Calculated properties

Q: What does r2SCAN+rVV10 give for the etch step *HfF5 + HCl(g) → *HfF5-Cl + H (on 1 F) (HCl splitting its H-Cl bond) on HfO2(-111) (monoclinic, fluorinated surface, 18.3 F/nm²) (1.31 nm² cell) (remark: not checked against measurements; other bonds change too; the product isn't quite the equation's; the surface is metastable, as it has a lower form)?
A: The reaction energy relative to the separated reactants is -0.10 eV.

Task: estimate the rev-vdW-DF2 result for the CCHCH(O)CH2CH2CH ring adsorbed on Ru(0001) (remark: this method missed its lab check).
Answer: formation energy taking H2O(g), CH4(g) and H2(g) as reference states 4.95 eV

Task: estimate the HSE06 on r2SCAN+rVV10 geometries result for a vacuum-separated Hf0.5Zr0.5O2 (010) slab containing 8 cation planes and constructed from the non-centrosymmetric orthorhombic structure (space group Pca2_1) (polar axis c, Hf and Zr in alternate planes, with 2 × (O replaced by 2 F) on each face per 27 Å² cell) (remark: not checked against measurements; the k-mesh can miss a band edge).
Answer: electron affinity from the bulk CBM, averaged over both surfaces 2.87 eV

Task: estimate the transition-state theory on optB88-vdW//r2SCAN+rVV10 (no better than guessing on published processes) result for the initial uptake of tetrakis(tert-butoxo)hafnium after the inhibitor pyridine (100 Pa; a full layer wherever it stays) on clean Cu(111) vs. amorphous HfO2 with 6.7 OH/nm² (precursor at 10 Pa) (remark: r2SCAN+rVV10 missed its lab check on sticking probabilities; first steps on ideal surfaces, not a film's selectivity; one patch of a glass that a learned potential made; this approach missed its lab check on selectivity; uptake on Cu(111) is rough).
Answer: log10 of the uptake selectivity for Cu(111) over HfO2 (ratio of rates) at 150 °C -0.5

Q: What does r2SCAN on r2SCAN+rVV10 geometries give for a C atom (in a molecule with no bond to the surface; bonded to 3 H and O) of intact adsorbed Hf(MeCp)2Me(OMe) on a-SiO2 with CH3 bonded to surface Si at 4.1 groups/nm² (coverage 0.69 per nm²) (remark: one small patch, and a learned potential made the glass)?
A: The Bader atomic charge q(C) in the electronic ground state is 0.59 e, the Bader charge of C with the core hole (hole charge included) is -0.51 e and the Bader electron gain ΔN of the adsorbate in response to core ionization (overestimates the transferred charge) is 0.04.

Task: estimate the HSE06 on r2SCAN geometries result for an O atom (bonded to 1 In, 1 Ga and 2 Zn; to 1 Ga and 2 Zn without the defect; 2.88 Å from the defect) at an O vacancy holding two H (charge 0; as two H on metals; the missing O was bonded to 2 In and 1 Zn; nearest metals In at 2.1 Å, In at 2.1 Å, Zn at 2.2 Å, In at 3.2 Å and Zn at 3.2 Å) in amorphous indium gallium zinc oxide with an atomic ratio of In:Ga:Zn = 5:1:3 (remark: such values missed their lab check; a learned potential made the glass; the sign means little, as η is near 1).
Answer: C_Q(¹⁷O) 2.65 MHz

Task: estimate the rev-vdW-DF2//r2SCAN+rVV10 result for the ligand transfer F* + Hhfac → hfac* + HF, which hands hfac to a top Zn atom (originally bonded to 4 F and 1 O) on fluorine-passivated wurtzite ZnO(10-10) with 11.9 fluorine atoms per nm² (1.34 nm² cell) (remark: r2SCAN+rVV10 missed its lab check on barriers; a lower path may exist; the saddle may be that of another motion; the surface is metastable, as it has a lower form).
Answer: E(TS) − E(adsorbed state) 0.31 eV, transition-state energy vs. reactants at infinite separation -0.27 eV, reverse activation barrier relative to the adsorbed products 0.12 eV and overall activation energy with desorption included, taken as the largest climb from any state to a later one 0.49 eV

Q: What does HSE06 hybrid DFT give for interstitial carbon within the layer of free-standing single-layer 1T-SnS2 (remark: depends on the cell's size; the same atoms are lower as another defect; such values missed their lab check)?
A: The (1+/0) thermodynamic transition level above the valence band edge is 1.72 eV, the donor ionization energy (1+/0) is 0.81 eV and the Fermi-level position of the +1/0 charge-state transition, with the vacuum level as zero is -5.72 eV.

Q: What does r2SCAN meta-GGA give for wurtzite-structure AlN with 4.17% of its cation sites occupied by Cr (stress-free, one quasi-random Al46Cr2N48 cell, uniform polarization reversal through the layered hexagonal structure) (remark: the same calculation in r2SCAN+rVV10 missed its lab check; real films switch at far lower fields)?
A: The intrinsic coercive field from max. dE/dP along the path, forward switching is 28.7 MV/cm and the intrinsic coercive field from the maximum slope of the switching path, backward is 28.6 MV/cm.

Task: estimate the BEEF-vdW on rescaled rev-vdW-DF2 geometries result for In in place of one Si atom in the top plane of the Co/Si-terminated CoSi(100) surface (remark: the same calculation in rev-vdW-DF2 missed its lab check on pure metals; the clean slab may be magnetic).
Answer: ΔE for host + InH3(g) → host with In in place of one Si + 3/2 H2(g) + Si(s) -1.32 eV

Task: estimate the RPBE result for an individual copper atom adsorbed on the (0001) surface of cobalt under an equibiaxial compressive strain of 3%.
Answer: nearest-neighbor Co distance at the lowest-energy site 2.43 Å, Δz from the clean surface's topmost atom, at the most stable binding site 1.98 Å, net atomic charge from Bader analysis at the most stable site 0.04 e, absolute Hirshfeld spin moment of the adatom at its most stable site 0.09 μB and E_hcp − E_fcc -0.013 eV

Task: estimate the PBE0-D3(BJ)//ωB97X-D3(BJ) result for the gas-phase dissociative electron attachment e⁻ + La(OMe) → La + OCH3⁻ (remark: not checked against measurements; an atom's spin-orbit lowering may be too small).
Answer: thermodynamic threshold (T = 0 K) 3.35 eV

Task: estimate the LC-ωPBE-D3(BJ)/SMD//B3LYP-D4 with no outer waters result for the aqueous conversion of [Zn(CH2N5)(H2O)5]⁺ (octahedral, singlet, ligand bound by 1 ring N) to [Zn(CH2N5)(H2O)3]⁺ (tetrahedral, singlet, ligand bound by 1 ring N) (balanced by liquid water; ligand, in any protonation state: 5-aminotetrazolate) (remark: not checked against measurements).
Answer: ΔG⦵ at 25 °C 8.8 kJ/mol

Task: estimate the ωB97M-V//ωB97X-D3(BJ) result for the dissociation of Co(CO)(NO)(N2)⁺ into Co(NO)(N2) and CO⁺ in the gas phase (remark: not checked against measurements; spin-contaminated).
Answer: D(0 K) 8.46 eV

Task: estimate the r2SCAN meta-GGA result for Zr replacing Mg (Zr_Mg) in tetragonal magnesium fluoride (remark: the spin is unsure).
Answer: no. of unpaired electrons for defect charge +2 0.0, no. of unpaired electrons for defect charge +1 1, no. of unpaired electrons for defect charge 0 2, μ_Zr in the PAW sphere at defect charge state q = +1 0.75 μB and μ_Zr in the PAW sphere at defect charge state q = 0 1.38 μB

Task: estimate the r2SCAN meta-GGA result for bulk Ge (Fd-3m) containing Bi_Ge defects at a site fraction of 1.56% (6.8×10²⁰ cm⁻³) (periodic array of neutral dopants, at the undoped r2SCAN lattice) (remark: rough, as the carriers share unlike valleys).
Answer: average relative change in lattice parameter for an unconstrained cell 0.528 % and relative change in lattice parameter per unit dopant concentration 7.73 Å3

Q: What does RPBE on rescaled r2SCAN geometries give for a free-standing 0.84 nm thick (110) film of RuAl (Pm-3m) (4 atomic layers, 300 K, current along [001]) (remark: not checked against measurements; functionals differ widely on its moments)?
A: The width-normalised Sharvin conductance GSh/W is 11.8 G₀/nm, the ballistic conductance per unit cross-sectional area is 1.07 ×10¹⁵ S/m², the ratio of ballistic conductance per cross-sectional area to that of the bulk is 0.866 and the CRTA conductivity divided by the bulk value at identical τ is 0.684.

Q: What does r2SCAN meta-GGA give for interstitial C at the Σ3 (111)[1-10] symmetric tilt grain boundary in CsCl-type RhAl (one solute atom per 0.61 nm²) (remark: not checked against measurements)?
A: The E_seg at the most stable site, relative to a bulk RhAl interstitial site (negative = bound) is -2.16 eV.

Q: What does HSE06 hybrid DFT give for the Si DB (back-bond neighbors: 1 Ge, 1 O, 1 Si) near the SiO2/strained Si0.5Ge0.5(001) interface (in-plane lattice constant of Si) (0.7 Å into the Si0.5Ge0.5 from interface 2, total charge +1, reaction: among the atoms of Si-H + H on an anion, a step that breaks O-H and forms H-H) (remark: one path at one site in one model; a more direct path may be much lower; the H2 is bound to the site; this method missed its lab check)?
A: The activation energy of the forward reaction is 0.21 eV and the reverse barrier is 0.06 eV.

Q: What does rev-vdW-DF2 give for substitutional Zn at the Ti site 1.0 Å below the Si-terminated C54-TiSi2(111) surface (axes a < b < c) (remark: the clean surface is partly reconstructed)?
A: The Zn height above the topmost atoms of the clean surface is -0.83 Å, the deviation of the zinc atom from the regular lattice position is 0.32 Å, the shortest Zn–Si distance is 2.49 Å, the shortest Zn–Ti distance is 2.98 Å, the partial charge on Zn from Bader analysis is 0.14 e and the largest shift in a host atom's position is 0.41 Å.

Task: estimate the rev-vdW-DF2//r2SCAN+rVV10 result for the reaction H* + H* → H2(g) (recombinative desorption) at neighbouring atoms of two dimers in one row (Si-H and Si-H) on Si0.75Ge0.25(001)-(2×1), H-covered (2.41 nm² cell) (remark: r2SCAN+rVV10 missed its lab check on barriers; one random arrangement of the alloy).
Answer: activation energy barrier (Ea) 2.09 eV, Ea,rev (from adsorbed products) -0.08 eV and overall reaction barrier, maximum energy rise from any state to a subsequent state, including product desorption 2.25 eV

Q: What does rev-vdW-DF2 give for the Al-terminated θ-CuAl2(001) surface with one Al atom at 2.3 Å depth replaced by O (O relaxes off the site) (remark: metastable, as the impurity lies lower away from the site)?
A: The O height above the topmost atoms of the clean surface is -3.73 Å, the deviation of the oxygen atom from the regular lattice position is 1.95 Å, the shortest O–Al distance is 1.81 Å, the partial charge on O from Bader analysis is -1.73 e and the largest shift in a host atom's position is 0.42 Å.

Task: estimate the r2SCAN meta-GGA result for Si replacing In neighboring N replacing O (Si_In–N_O) in bixbyite indium sesquioxide (charge 0, C1 symmetry, local vibrational mode: the 7th highest of 7 found about its light atoms, mostly of atoms other than the defect's N and Si, in a phonon gap) (remark: the structure may be metastable in r2SCAN; may lie within the host's longitudinal optical band).
Answer: KE(O)/KE(mode) for O at 1.72 Å from defect Si (higher ratio of 2 such atoms) 0.20, mode kinetic energy fraction on O at 1.72 Å from the defect Si atom (lower value of 2 such neighbors) 0.11, fraction of the mode's kinetic energy on one O atom 1.71 Å from the defect Si atom 0.11, proportion of the vibrational mode's kinetic energy localised on the silicon of the defect 0.04, fraction of the mode's kinetic energy on one In atom 2.21 Å from the defect N atom 0.04 and mode KE fraction on one nearby O 0.03

Task: estimate the r2SCAN meta-GGA result for a Zn atom (bonded to 4 O at 1.91 to 2.07 Å) in amorphous InGaZnO4 of low density (4.75 g/cm³) (defect-free, quenched sample 4) (remark: such values missed their lab check; a learned potential made the glass).
Answer: QCC C_Q for Zn-67 21.2 MHz and asymmetry parameter of the nuclear quadrupole interaction 0.74

Task: estimate the harmonic transition-state theory on optB88-vdW//rev-vdW-DF2 result for SiCl3I* ⟶ SiCl2I* + Cl* at the Si-terminated (011) facet of PtSi (lattice constants b < a < c) (remark: the same calculation in rev-vdW-DF2 missed its lab check on barriers; further bonds break past the saddle).
Answer: log10 of the forward rate coefficient in s⁻¹ at 200 °C 8.7, log10 of the forward rate coefficient in s⁻¹ at 300 °C 9.5, log10 of the forward rate coefficient in s⁻¹ at 400 °C 10.0, common logarithm of the rate constant of the back reaction in s⁻¹ per site, at 300 °C and unit coverages -3.6 and reactive sticking coefficient at 300 °C (log10) -2.3

Task: estimate the HISS result for oxygen vacancy in amorphous gallium–zinc oxide (Ga:Zn atomic ratio 5:1) (mean over sites) (remark: a learned potential made the glass; not checked against measurements; only 4 of 32 sites gave a value; in r2SCAN it would probably ionise first at some sites).
Answer: lowest single-hop barrier (charge 0, the O about it rearrange, while its electrons stay on the same two metals) 1.38 eV

Q: What does TASK give for V_In with 2 added H near the a-HfO2/a-In3GaZn2O8 interface (3.2 Å into the amorphous In3GaZn2O8 from interface 1) (remark: one site in one model; one charge is only metastable; the glass itself may hold the carrier; includes a wider rearrangement of the stack; the same calculation in HSE06 missed its lab check)?
A: The +3/+2 trap level above the valence band edge of amorphous In3GaZn2O8 is -0.32 eV.

Task: estimate the LAK on r2SCAN geometries result for an O atom (bonded to 3 In and 1 Zn; 3.54 Å from the defect) at interstitial H (charge -1; as a hydroxyl; nearest metals Zn at 2.4 Å, Zn at 2.4 Å, Ga at 2.5 Å, Zn at 2.6 Å and Ga at 2.8 Å) in amorphous indium gallium zinc oxide with an atomic ratio of In:Ga:Zn = 4:2:3 (remark: such values missed their lab check; a learned potential made the glass; it may ionize in a larger cell; metals trap two of the electrons, and in HSE06 such forms are almost never as stable as charge +1).
Answer: C_Q(¹⁷O) -1.08 MHz

Task: estimate the ωB97M-V/SMD//B3LYP-D4 result for the first transition state in the aqueous cleavage of the Si-C bond of Si(OSiH3)3-CH3 (a cluster model of a low-k organosilicate) by OH⁻ with N(CH3)4⁺ (3 further explicit waters, etchant at 1 mol/L, its parts already together, associative path; at this point: Si-O forms).
Answer: Wiberg bond index of the Si–C bond to the leaving group 0.81, IAO-derived charge of the silicon center 1.78 e, charge of the departing C atom in the intrinsic atomic orbital basis -0.90 e and Wiberg bond index of the forming Si–O bond 0.17

Q: What does transition-state theory with Eckart tunneling on PW6B95-D3(BJ)//ωB97X-D3(BJ) give for the addition reaction OsO4 + Si2H6 → OsO2(SiH3O)2 in the gas phase (remark: not checked against measurements; may be far slower at low pressure)?
A: The log10 k at 100 °C (high-pressure limit, k in cm³ molecule⁻¹ s⁻¹) is -22.0, the log10 k at 200 °C (high-pressure limit, k in cm³ molecule⁻¹ s⁻¹) is -20.3, the log10 k at 300 °C (high-pressure limit, k in cm³ molecule⁻¹ s⁻¹) is -19.1 and the log10 k at 400 °C (high-pressure limit, k in cm³ molecule⁻¹ s⁻¹) is -18.3.

Q: What does r2SCAN meta-GGA give for Mg-doped antipolar orthorhombic Pbca ZrO2 with 3.12% Mg on the cation sites and 1.56% charge-compensating O vacancies on the O sites (clamped to the polar phase's (001) plane at +2% biaxial strain, in its own lowest orientation, one quasi-random Zr31MgO63 cell) (remark: not checked against measurements)?
A: The relative energy (polar Pca2_1 film = 0) is -12.7 meV per formula unit.

Task: estimate the RPBE//rev-vdW-DF2 result for the elementary step SiF(CH3)2* + * → Si(CH3)2* + F* on W(110).
Answer: ETS − EIS, with the adsorbed reactant as initial state 0.44 eV